AgHgLi6 in P4/mmm
functional: PBE+D3
remark: doubtful: it includes the strain energy of another functional's geometry
mixing energy relative to HgLi3 and AgLi3 in the Fm-3m structure: 3.316 meV/atom